Compound	Symmetry	Case	Method	Cell volume per atom [Å³/atom]
MgSc₂SiO₆	Pbcm	nonmagnetic calculation	r2SCAN+U	11